Within RPBE//rev-vdW-DF2, cleavage of Si2H6* to 2 SiH3* on Si-terminated tetragonal MoSi2(112) at 4.8 nm⁻² Cl precoverage (A = 1.24 nm²) (remark: the surface itself rearranges; the layer rearranges into a higher form than its reference, and a lower one may exist; DFT didn't follow the whole path; further bonds break past the saddle; the reactant is unbound in this method, so this means little) is found to have an energy barrier for the surface reaction from the adsorbed initial state of 1.51 eV.
Al(iPr-amd)(C2H5)(ads) → Al(C2H5)(ads) + iPr-amd(ads) on NiAl(100) with Al termination (iPr-amd: N,N'-diisopropylacetamidinate) was studied in r2SCAN+rVV10//rev-vdW-DF2 (remark: the same calculation in rev-vdW-DF2 missed its lab check; DFT didn't follow the whole path), where its energy barrier for the surface reaction from the adsorbed initial state equals 1.07 eV.
Within RPBE//rev-vdW-DF2, CCHC* → CHC* + C* on O-precovered Ir(211) (5.5 O/nm²) (A = 1.09 nm²) is found to have an energy barrier for the surface reaction from the adsorbed initial state of 1.59 eV, an E_TS − E(separately adsorbed products) of 2.15 eV and a transition-state destabilisation relative to the clean surface, both energies referenced to the gas (positive = less stable) of 1.05 eV.
Within optB88-vdW//rev-vdW-DF2, the surface reaction CH3CH* → CH2CH* + H* over θ-CuAl2(101) (Al/Cu termination) (remark: the same calculation in rev-vdW-DF2 missed its lab check) is found to have an energy barrier for the surface reaction from the adsorbed initial state of 1.12 eV.
Within RPBE//rev-vdW-DF2, the reaction NiCp(NO)* → Ni(NO)* + (Cp)* on Si-terminated NiSi2(111) precovered with 7.8 Cl per nm² (A = 1.15 nm²) (remark: an adsorbed state may be short-lived; the surface itself rearranges; the layer rearranges into a higher form than its reference, and a lower one may exist; only an estimate, as no saddle converged; the reactant is unbound in this method, so this means little) is found to have an energy barrier for the surface reaction from the adsorbed initial state of 3.01 eV.
the elementary step RhCl(CO)2* → Rh(CO)2* + Cl* on C2H5-covered Rh(111) with 5.0 preadsorbed C2H5 per nm² (A = 1.01 nm²) was studied in RPBE//rev-vdW-DF2 (remark: the layer rearranges into a higher form than its reference, and a lower one may exist), where its energy barrier for the surface reaction from the adsorbed initial state equals 0.12 eV.
Within optB88-vdW//rev-vdW-DF2, the cleavage reaction N2H4(a) → 2 NH2(a) on the PF3-covered Ru(0001) facet (2.9 PF3 per square nanometre) (A = 1.02 nm²) (remark: the same calculation in rev-vdW-DF2 missed its lab check on clean surfaces' barriers) is found to have an energy barrier for the surface reaction from the adsorbed initial state of 0.40 eV, an E_TS − E(separately adsorbed products) of 1.91 eV and a transition-state destabilisation relative to the clean surface, both energies referenced to the gas (positive = less stable) of -0.20 eV.
HfNF2* → HfF2* + N* on the Hf/N-terminated HfN(100) surface was studied in rev-vdW-DF2 (remark: this method missed its lab check; the saddle has no imaginary mode on a rigid slab; a much lower path may exist), where its energy barrier for the surface reaction from the adsorbed initial state equals 2.90 eV.
the reaction Ru(CO)4* → Ru(CO)3* + CO* on Al-terminated RuAl(100) precovered with 1.9 CH3CH(CH2)CH3 per nm² (A = 1.07 nm²) was studied in RPBE//rev-vdW-DF2 (remark: an adsorbed state may be short-lived; it may split as it lands), where its energy barrier for the surface reaction from the adsorbed initial state equals 0.05 eV.
Within r2SCAN+rVV10//rev-vdW-DF2, the N(CH3)2-elimination step of adsorbed Mo((CH3)3CN)2(N(CH3)2)2 on Mo(321) at an B areal density of 16.2 nm⁻², yielding Mo((CH3)3CN)2(N(CH3)2)* and N(CH3)2* (A = 1.67 nm²) (remark: the same calculation in rev-vdW-DF2 missed its lab check on clean surfaces' barriers; an adsorbed state may be short-lived) is found to have an energy barrier for the surface reaction from the adsorbed initial state of 0.21 eV.
the reaction CH3CH(CH3)N* → CH3C(CH3)N* + H* on Al-terminated Ni2Al3(10-11) was studied in r2SCAN+rVV10//rev-vdW-DF2 (remark: the same calculation in rev-vdW-DF2 missed its lab check), where its energy barrier for the surface reaction from the adsorbed initial state equals 0.74 eV.
the Si2H6* → SiH3SiH2* + H* step on a RhSi(011) surface (MnP type, b < a < c) terminated by Si and precovered with 12.6 Si atoms per nm² (A = 1.58 nm²) was studied in optB88-vdW//rev-vdW-DF2 (remark: the same calculation in rev-vdW-DF2 missed its lab check on clean surfaces' barriers; the search may have missed a lower arrangement of the layer), where its energy barrier for the surface reaction from the adsorbed initial state equals 0.40 eV, its E_TS − E(separately adsorbed products) equals 1.15 eV and its apparent activation energy relative to the gas-phase reactant equals -0.12 eV.
Within optB88-vdW//rev-vdW-DF2, the dissociation of adsorbed SiH4 into adsorbed SiH3 and H on the Ta-covered, Si-terminated TaSi2(10-12) surface (17.7 Ta nm⁻²) (A = 1.53 nm²) (remark: the same calculation in rev-vdW-DF2 missed its lab check on clean surfaces' barriers; an adsorbed state may be short-lived; it may split as it lands; the layer has a lower arrangement that the search missed) is found to have an energy barrier for the surface reaction from the adsorbed initial state of 0.14 eV.
Within RPBE//rev-vdW-DF2, the reaction AlH3F* → AlH3* + F* on Al-terminated D023-ZrAl3(110) is found to have an energy barrier for the surface reaction from the adsorbed initial state of 0.07 eV.
Within optB88-vdW//rev-vdW-DF2, the reaction Al(N(CH3)2)3* → Al(N(CH3)2)2* + N(CH3)2* on Al/Cu-terminated η2-CuAl(001) (axes b < c < a) (remark: the same calculation in rev-vdW-DF2 missed its lab check) is found to have an energy barrier for the surface reaction from the adsorbed initial state of 0.91 eV and an apparent activation energy relative to the gas-phase reactant of -2.24 eV.
Within r2SCAN+rVV10//rev-vdW-DF2, the reaction cyclo[C(CH3)(SiCl2)CHCHCHCH]* → (MeCp)* + SiCl2* on Sc/Si-terminated ScSi(010) (axes c < a < b) (remark: the same calculation in rev-vdW-DF2 missed its lab check; the path may rise further; the barrier may be far too high, as the path may not begin at the reactant's lowest pose; only an estimate, as no saddle converged; further bonds break past the saddle) is found to have an energy barrier for the surface reaction from the adsorbed initial state of 0.30 eV.